[PBEsol ΔSCF on r2SCAN+rVV10 geometries] SiO2(101) (α-cristobalite, single SiOH: 4.9 nm⁻²), surface O atom (bonded to Si, and to Hf of the adsorbate; 0.3 Å below the adsorbate-free surface's top heavy atom) beside the adsorbed product of the step O-Hf(NEtMe)3* + Me2NNH2 → O-Hf(NEtMe)2(NHNMe2)* + HNEtMe (earlier: Hf(NEtMe)4 binds at O-H and loses NEtMe as HNEtMe), areal coverage of 0.61 per square nanometer (remark: its lab check passed, but had no case like this; the product may have lower forms): O 1s core-electron binding energy (CEBE) from the adsorbate-free substrate's vacuum level on a scale anchored to one measured line = 536.20 eV, ΔBE(O 1s) vs. the substrate peak = -1.74 eV
[r2SCAN ΔSCF on r2SCAN+rVV10 geometries] amorphous HfO2 surface at a coverage of 6.7 OH per nm², surface O atom (bonded to 3 Hf; 3.9 Å below the adsorbate-free surface's top heavy atom) beside intact adsorbed Hf(NMe2)4, areal coverage of 0.84 per square nanometer (remark: its lab check passed, but had no case like this; one small patch, and a learned potential made the glass; at best metastable, as a reacted form is lower; a bond of the surface opens): O 1s core-electron binding energy (CEBE) from the adsorbate-free substrate's vacuum level on a scale anchored to one measured line = 534.26 eV, ΔBE(O 1s) vs. the substrate peak = -0.09 eV, initial-state component of the O 1s binding energy shift with respect to the substrate line = -0.14 eV, final-state component of the O 1s CLS (referenced to the substrate line) = 0.05 eV